Simulation summary

Formula	Symmetry	Functional	Result
AgSnGaF₆	P3	rVV10	Voigt–Reuss–Hill shear modulus 13.24 GPa; E_VRH 34.44 GPa; C11 68.22 GPa; C12 36.40 GPa; C13 12.28 GPa
Sr₂Zn₂In₂Al₃Ga	C2	PET-OMat-S (machine-learned potential)	Voigt–Reuss–Hill shear modulus 25.36 GPa; E_VRH 63.90 GPa; VRH Poisson's ratio 0.260; polycrystalline P-wave velocity 3.994 km/s; polycrystalline transverse sound velocity 2.274 km/s; Debye temperature (elastic) 263.7 K
Lu₂ZnSb	Amm2	PET-OMAD-S (machine-learned potential)	Voigt–Reuss–Hill shear modulus 25.14 GPa; E_VRH 67.32 GPa; VRH Poisson's ratio 0.339; polycrystalline P-wave velocity 3.269 km/s; polycrystalline transverse sound velocity 1.613 km/s; Debye temperature (elastic) 189.4 K
Ni8AgAu	P2/m	EAM (force field)	Voigt–Reuss–Hill shear modulus 47.00 GPa; E_VRH 125.7 GPa; highest zone-center phonon frequency of the computed cell 289.1 cm⁻¹; formation energy referenced to the R-3m phases of Ni₄Ag and Ni₄Au 1.332 meV atom⁻¹; VRH Poisson's ratio 0.337; polycrystalline P-wave velocity 4.293 km/s
Ir₃Ga₂Al	P4/mmm	PET-OMat-S (machine-learned potential)	Voigt–Reuss–Hill shear modulus 62.64 GPa; E_VRH 171.3 GPa; C11 268.3 GPa; C12 187.1 GPa; C13 191.9 GPa; C33 260.1 GPa
AgAlSnS₄	I-4	PET-OMat-S+D3(BJ) (machine-learned potential)	Voigt–Reuss–Hill shear modulus 15.49 GPa; E_VRH 40.58 GPa; C11 48.73 GPa; C12 22.64 GPa; C13 32.57 GPa; C33 50.25 GPa
Hf₄RuAl	I422	PET-OMat-S (machine-learned potential)	Voigt–Reuss–Hill shear modulus 13.76 GPa; E_VRH 39.86 GPa; C11 155.2 GPa; C12 150.8 GPa; C13 102.4 GPa; C33 158.5 GPa
In4P3Sb	Amm2	DFT-PBEsol	Voigt–Reuss–Hill shear modulus 27.51 GPa; E_VRH 71.32 GPa; VRH Poisson's ratio 0.296; empirical Vickers hardness estimate 4.154 GPa; polycrystalline P-wave velocity 4.326 km/s; polycrystalline transverse sound velocity 2.328 km/s